We ran r²SCAN on ZrNbRu in I4mm (remark: without LO-TO splitting) and found that its highest zone-center phonon frequency is 262 cm-1.
We ran PET-OMat-S (machine-learned potential) on AgB₄Ba₂Ir₂Rh in No. 21 (remark: without LO-TO splitting) and found that its highest zone-center phonon frequency is 646 cm-1.
We ran GGA-PBEsol on As₄BrKO₆ in No. 191 (remark: without LO-TO splitting) and found that its highest zone-center phonon frequency is 786 cm-1.
We ran GGA-PBEsol on CaFe2Al3 in P4/mmm (remark: doubtful: it relaxed to a cell whose proportions differ from the given one's by over 8%; without LO-TO splitting) and found that its highest zone-center phonon frequency is 336 cm-1.
We ran r²SCAN on Cs₂Na₂S₃SeZr in No. 1 (remark: without LO-TO splitting) and found that its highest zone-center phonon frequency is 383 cm-1.
We ran N12 on InNSc₂Zn in No. 123 (at the lattice parameters of MgSc₂InN) (remark: without LO-TO splitting) and found that its highest zone-center phonon frequency is 382 cm-1.
We ran HSE on cobalt disilicide in No. 140 (pressure: 3 GPa) (remark: without LO-TO splitting) and found that its highest zone-center phonon frequency is 456 cm-1.
When CdMgS₄Zn₂ in No. 8 (+2.4% (001) biaxial strain) is calculated with GGA-PBEsol (remark: without LO-TO splitting), the highest zone-center phonon frequency is 340 cm-1.
We ran HSE on V2Si in I4/mcm (on the lattice of Mo2Si) (remark: without LO-TO splitting) and found that its highest zone-center phonon frequency is 459 cm-1.
When AlAs₂B in No. 160 (-2% (0001) biaxial strain) is calculated with GGA-PBEsol (remark: without LO-TO splitting), the highest zone-center phonon frequency is 634 cm-1.
We ran GGA-PBEsol on Al₄GaInN₆ in No. 156 (remark: without LO-TO splitting) and found that its highest zone-center phonon frequency is 819 cm-1.
We ran GGA-PBEsol on HgMg₃S₄ in No. 65 (remark: without LO-TO splitting) and found that its highest zone-center phonon frequency is 320 cm-1.